gas-phase electron–H2O2 collision process yielding the HO2⁺ fragment ion, a neutral H atom and 2 free electrons, parent molecule: hydrogen peroxide
functional: PBE0-D3(BJ)//ωB97X-D3(BJ)
reaction threshold energy from thermochemistry at 0 K: 14.57 eV

gas-phase dissociative ionization e⁻ + ZrF4(NHMe2) → ZrF4 + HNMe2⁺ + 2 e⁻
functional: r2SCAN-D4//ωB97X-D3(BJ)
remark: not checked against measurements
reaction threshold energy from thermochemistry at 0 K: 9.05 eV

the gas-phase dissociative electron attachment e⁻ + nBuNH2 → nPr + CH2NH2⁻, parent molecule: butylamine
functional: B2GP-PLYP-D3(BJ)//ωB97X-D3(BJ)
remark: not checked against measurements
reaction threshold energy from thermochemistry at 0 K: 3.96 eV

gas-phase dissociative ionization e⁻ + GeEtCl → GeCl + C2H5⁺ + 2 e⁻
functional: PBE0-D3(BJ)//ωB97X-D3(BJ)
remark: not checked against measurements
reaction threshold energy from thermochemistry at 0 K: 10.63 eV

fragmentation of an isolated PO2(OH) molecule into PO2⁻ and OH upon electron attachment
functional: PBE0-D3(BJ)//ωB97X-D3(BJ)
remark: not checked against measurements
reaction threshold energy from thermochemistry at 0 K: 1.19 eV

the gas-phase dissociative ionization e⁻ + CaF → Ca + F⁺ + 2 e⁻
functional: ωB97M-V//ωB97X-D3(BJ)
remark: not checked against measurements
reaction threshold energy from thermochemistry at 0 K: 22.78 eV

negative-ion formation pathway P(OH) + e⁻ → OH⁻ + P in the gas phase
functional: r2SCAN-D4//ωB97X-D3(BJ)
remark: not checked against measurements
reaction threshold energy from thermochemistry at 0 K: 2.15 eV

fragmentation of an isolated Pt(C2H4)(CO)2 molecule into Pt(C2H4)(CO)⁻ and CO upon electron attachment
functional: ωB97M-V//ωB97X-D3(BJ)
remark: not checked against measurements
reaction threshold energy from thermochemistry at 0 K: 0.66 eV